Calculated properties

Formula & Case & Method & Remark & C_Q (e²qQ/h) of ⁶⁷Zn [MHz] \\
\hline
amorphous In-Zn oxide (In:Zn = 1:5) & Zn atom (bonded to 4 O; to 3 O without the defect; 3.94 Å from the defect) at two interstitial H from a split H2 (charge 0; as one H on metal and a hydroxyl; the metals nearest to either H are Zn at 1.7 Å, Zn at 1.7 Å, Zn at 2.3 Å, Zn at 2.4 Å and Zn at 2.6 Å) & HSE06 on r²SCAN geometries & such values missed their lab check; a learned potential made the glass & 32.1 \\